First-principles data

Formula & System & Functional & Remark & Core-level Rh 3d5/2 binding energy (from the Fermi level, calibrated to one measured line) [eV] & Core-level Rh 3d5/2 binding-energy shift (relative to the substrate's own line) [eV] \\
\hline
bare Rh(111) surface & surface Rh atom (bonded to 9 Rh, and to 2 C of the adsorbate; 0.2 Å above the adsorbate-free surface's top heavy atom; one of 2 alike) beside reacted MgCp2 (split into C5H5Mg (on Rh) and C5H5 (on Rh)), adsorbed at an areal density of 1.01/nm² & PBEsol ΔSCF on r2SCAN+rVV10 geometries & its lab check passed, but had no case like this; other products may be lower & 307.11 & -0.11 \\